Computed values

Within AM05, TiPd7 (space group P-6m2) is found to have a density of states within about 0.2 eV of the Fermi level of 1.162 states/eV per atom.
Within PBEsol, rhombohedral SrLa₂SnO₆ (space group #146) ((0001) in-plane biaxial strain of +2%, no out-of-plane cell relaxation) is found to have an energy relative to the unstrained cell of 11.42 meV/atom and a mean in-plane stress, positive in tension of 5.923 GPa.
Within r2SCAN, orthorhombic Hf₃Nb₃Pt₂ (space group #25) is found to have a longest distance from Nb to its first shell of neighbours of 3.242 Å.
Fe4Co3PdB4 (space group Amm2) (+1.8% shear strain between [100] and [010]) was studied in PBEsol, where its density of states within about 0.4 eV of the Fermi level equals 0.899 states/eV per atom, its spin polarisation near the Fermi level equals -31.80 %, its largest spin moment on one atom equals 1.876 μB, its energy relative to the unstrained cell equals 1.057 meV/atom and its shear stress equals 2.107 GPa.
Within PBEsol, tetragonal CaFeSn (space group #129) is found to have a density of states within about 0.2 eV of the Fermi level of 0.793 states/eV per atom, a spin polarisation near the Fermi level of -16.49 %, a largest spin moment on one atom of 2.424 μB, a magnetocrystalline anisotropy (positive for an easy axis) of -0.066 meV/atom, a magnetocrystalline anisotropy per volume (positive for an easy axis) of -0.476 MJ/m³ and an orbital moment of the most magnetic element of 0.106 μB.
Within HSE06, cubic LiZrRhGe (space group #216) is found to have a lowest optical phonon at the zone centre (negative if imaginary) of 181.6 cm⁻¹.
tetragonal Cu₂CrSiSe₄ (space group #121) was studied in HSE06, where its largest spin moment on one atom equals 3.705 μB.
tetragonal MoCrW (space group #115) was studied in BLYP (remark: doubtful: it includes the strain energy of another functional's geometry), where its formation energy equals 0.32 eV/atom.
In2B3N4As (space group Imm2) (+1.5% biaxial strain in the (001) plane) was studied in rev-vdW-DF2, where its energy relative to the unstrained cell equals 5.216 meV/atom and its mean in-plane stress, positive in tension equals 4.684 GPa.
Experiment gives unstrained AgGaTe2 (chalcopyrite, I-42d) a band gap of 1.32 eV (298 K, direct). AgGaTe2 (space group I-42d) (+1% biaxial strain in the (001) plane) was studied in HSE06, where its calculated band gap equals 1.16 eV.
orthorhombic Hf₁₁Ru (space group #71) (-3.6% biaxial strain parallel to (010)) was studied in r2SCAN, where its lattice constant a equals 4.604 Å, its lattice constant b equals 7.792 Å, its lattice constant c equals 13.94 Å, its density equals 13.71 g/cm³, its mean distance to the nearest neighbour equals 2.862 Å and its shortest distance from Ru to its first shell of neighbours equals 2.717 Å.
Mg2In4AlZnSn4 (space group I222) (-1% biaxial strain in the (010) plane) was studied in LDA, where its density of states within about 0.4 eV of the Fermi level equals 0.374 states/eV per atom.